Calculated properties

r2SCAN+rVV10 run on carbon-doped oxide (SiCOH) with one CH3 per Si (amorphous Si22C22O33H66 model), reaction Si-O + HF → Si-F + H-O of one molecule with one Si-O bond, one typical bond, r = 1.63 Å, θ(Si–O–Si) = 148°, nearest neighbors of attacked Si: 3 O and 1 C, of leaving O: 2 Si (remark: not checked against measurements; the glass is a bond-switching model) finished: energy of the unreacted molecule adjacent to the bond vs. the isolated molecule and guest-free glass = -0.43 eV
PBE0-D3(BJ) on r2SCAN+rVV10 geometries run on amorphous silicon oxycarbide with 9% C and no H (modelled as Si42C10O64), reaction Si-O + H2O → Si-OH + H-O of one molecule with one Si-O bond, at one 1.67 Å bond picked for a low transition state, with the attacked Si bonded to 4 O, and the leaving O to 2 Si at an angle of 133° to the bond (remark: not checked against measurements; the glass is a bond-switching model; other bonds change too) finished: energy of the unreacted molecule adjacent to the bond vs. the isolated molecule and guest-free glass = -0.75 eV